Calculated properties

compound & case & theory & remark & result \\
\hline
diffusion of copper along the Σ3 (111)[11̄0] symmetrical tilt grain boundary in face-centered cubic aluminum & - & DFT (r2SCAN) & this method missed its lab check & activation energy for diffusion along [11̄0] (including any defect formation energy) 1.26 eV; activation energy for diffusion along [112̄] (including any defect formation energy) 1.26 eV; change in diffusion activation energy from bulk to boundary (direction of lowest activation energy) -0.12 eV; activation energy in the easiest direction minus the bulk value, plus the segregation energy -0.11 eV \\
Au diffusion along the Σ9 (221)[1-10] symmetric tilt grain boundary in fcc Cu & - & DFT-PBEsol & the same calculation in r2SCAN missed its lab check; may depend on the cell's width & activation energy for diffusion along [11̄0] (including any defect formation energy) 1.02 eV; change in diffusion activation energy from bulk to boundary (direction of lowest activation energy) -0.91 eV; activation energy in the easiest direction minus the bulk value, plus the segregation energy -1.13 eV \\
Rh self-diffusion along the Σ11 (113)[1-10] symmetric tilt grain boundary in fcc Rh & - & DFT-PBEsol & the same calculation in r2SCAN missed its lab check & activation energy for diffusion along [11̄0] (including any defect formation energy) 2.58 eV; activation energy for diffusion along [332̄] (including any defect formation energy) 3.57 eV; change in diffusion activation energy from bulk to boundary (direction of lowest activation energy) -1.49 eV \\
in-plane diffusion of Cr in the Σ = 7 (321)[1̄11] symmetric tilt grain boundary of Au (fcc) & - & DFT-PBEsol & the same calculation in r2SCAN missed its lab check; may depend on the cell's width & activation energy for diffusion along [14̄5] (including any defect formation energy) 1.10 eV; change in diffusion activation energy from bulk to boundary (direction of lowest activation energy) -0.59 eV; activation energy in the easiest direction minus the bulk value, plus the segregation energy -0.59 eV \\
Ru self-diffusion in bulk Ru & - & RPBE+D4 & the same calculation in r2SCAN missed its lab check & activation energy for diffusion (including any defect formation energy) 5.71 eV \\
Ti self-diffusion in bulk hcp Ti & - & DFT (r2SCAN) & this method missed its lab check & activation energy for diffusion (including any defect formation energy) 2.85 eV \\
H impurity diffusion in bulk bcc-Mo & - & RPBE & the same calculation in r2SCAN missed its lab check & activation energy for diffusion (including any defect formation energy) 0.16 eV \\
H diffusion along the coincidence interface of Ru(0001) with Ti-terminated TiN(111) & matched at 16:13 surface cells, rotated by 13.9°, TiN strained by 0.3% and 0.3% & DFT (r2SCAN) & this method missed its lab check; an idealized interface & activation energy for diffusion along [21̄1̄0] (including any defect formation energy) 0.66 eV; activation energy for diffusion along [011̄0] (including any defect formation energy) 0.66 eV; change in diffusion activation energy from bulk to boundary (direction of lowest activation energy) 0.14 eV; activation energy in the easiest direction minus the bulk value, plus the segregation energy -0.38 eV \\